Computed values

At the PBE+U level, Li2Fe3TaO8 in C2/m shows a net magnetic moment of 0.36 μB per atom.
According to PBE+U, Co3K2O6Rb2 in #12 has a net magnetic moment of 0.39 μB per atom.
At the PBEsol level, Li4Fe3NiO8 in R-3m (-3.6% biaxial strain in the (0001) plane) (remark: doubtful) shows a net magnetic moment of 0.31 μB per atom.
At the PBE level, F2Fe2OS2Sr2 in #139 (-1% uniaxial strain along [100]) shows a net magnetic moment of 0.86 μB per atom.
According to revPBE, CoMnSe in #216 (on the lattice of MnCoTe) has a net magnetic moment of 1.33 μB per atom.
According to PBE+U, Cu3F12FeK4 in #38 has a net magnetic moment of 0.20 μB per atom.
At the PBEsol level, Co7Mo3W3 in #160 (+3% uniaxial strain along [0001], other dimensions held) shows a net magnetic moment of 0.14 μB per atom.
According to rev-vdW-DF2, CaFe4Ta in #216 has a net magnetic moment of 0.96 μB per atom.